Computed values

Formula  System  Method  Remark  log10 of the reactive uptake coefficient at 300 °C, excluding site blocking by the layer
the reaction MoCp(CO)2(NO)* → Mo(CO)2(NO)* + (Cp)* on Mo(110) precovered with 9.1 CO per nm²  1.75 nm² cell  harmonic transition-state theory on rev-vdW-DF2  this method missed its lab check on clean surfaces' barriers; a lower path may have been missed; any barrier to entering the layer is left out; only an estimate, as no saddle converged; may be too fast, as any rise to the separated fragments isn't counted  -1.0
decomposition of surface-bound CH<sub>3</sub>CH<sub>2</sub>I to surface-bound C<sub>2</sub>H<sub>5</sub> and I on Ru(0001) with 2.0 coadsorbed CH<sub>2</sub>CHCHCH<sub>2</sub> per nm²  lateral cell area: 1.02 nm²  harmonic transition-state theory on rev-vdW-DF2  this method missed its lab check on clean surfaces' barriers; the barrier may be too low, as DFT didn't follow the whole path; any barrier to entering the layer is left out  0.0